| formula | symmetry | functional | total magnetic moment per atom [μ_B/atom] |
|---|---|---|---|
| HgPb$_{2}$P$_{2}$ | P$\bar{3}$m1 | r²SCAN+rVV10 | 0.00 |
| L10 PtZn | P4/mmm | r²SCAN | 0.00 |
| SrCaH$_{2}$F$_{2}$ | P2$_{1}$/m | optB86b-vdW | 0.00 |
| TaBeAlSi | I$\bar{4}$m2 | r²SCAN | 0.00 |